According to RPBE on rescaled r²SCAN geometries, one carbon atom captured by a single vacancy in zirconium (space group P6_3/mmc) (relative to the vacancy-free host, C adjacent to 6 Zr, CH4 as C source and H2 as by-product) (remark: not checked against measurements; a site further from the vacancy may bind it more) has a solution energy (without zero-point energy) of 1.78 eV and a solution energy (with zero-point energy from r2SCAN) of 1.22 eV.

At the DD-r²SCAN level, phosphorus incorporated on the silicon sublattice next to a carbon vacancy in 4H-carborundum (on the hexagonal site of Si and the quasi-cubic site of C, magnetic moment 0 μB at charge +3 and 1 μB at charge +2, metastable configuration at charge +2) (remark: the pair isn't bound at some charges; such barriers missed their lab check, and real ones can be far lower) shows a Marcus capture barrier (electron capture at charge +3) of 2.45 eV, a classical capture barrier from the configuration-coordinate curves (hole capture at charge +2) of 0.03 eV and a Marcus capture barrier (hole capture at charge +2) of 0.02 eV.